Relaxed structures from a DFT study of the aqueous cleavage of the Si-N bond of Si(NH2)3-N(SiH3)2 (a cluster model of silicon nitride) by OH⁻ with N(CH3)4⁺; 3 further explicit waters, its parts already together

They can include metastable forms and fragments. Learned potentials proposed many of the starting structures.

An intermediate (4 C, 31 H, 5 N, 4 O and 3 Si atoms, singlet), relaxed in B3LYP-D4 in a continuum of water:
47
pbc="F F F"
N -0.361 1.22 -2.551
Si -1.304 0.259 -1.11
N -2.341 -0.576 0.486
N -1.476 1.762 -0.28
N -2.671 -0.156 -2.175
Si -2.594 -1.67 -2.998
Si -3.969 0.972 -2.315
O -0.181 -0.877 -0.989
C 3.29 0.779 1.792
N 2.229 0.002 2.512
C 2.457 0.094 3.99
C 2.285 -1.434 2.084
C 0.884 0.569 2.175
O 2.122 2.197 -1.748
O -0.294 -3.16 0.204
O 2.356 -0.448 -1.711
H -0.276 -2.252 -0.26
H -0.91 1.975 -2.97
H -3.239 -0.132 0.692
H -1.791 -0.558 1.349
H -1.005 2.611 -0.577
H -1.846 1.855 0.661
H -1.397 -1.774 -3.875
H -3.799 -1.83 -3.852
H -2.547 -2.823 -2.057
H -4.647 1.218 -1.013
H -4.984 0.442 -3.261
H -3.515 2.293 -2.827
H -0.988 -3.652 -0.258
H 3.097 0.714 0.716
H 3.243 1.822 2.127
H 4.266 0.342 2.035
H 2.402 1.148 4.286
H 1.679 -0.488 4.499
H 3.449 -0.315 4.217
H 2.127 -1.479 1.001
H 3.271 -1.836 2.347
H 1.494 -1.984 2.607
H 0.12 0.001 2.719
H 0.864 1.623 2.477
H 0.724 0.475 1.097
H 2.124 2.527 -0.838
H 0.56 1.634 -2.229
H -0.14 0.571 -3.31
H -2.535 -1.56 0.292
H 2.351 0.56 -1.709
H 1.414 -0.66 -1.452
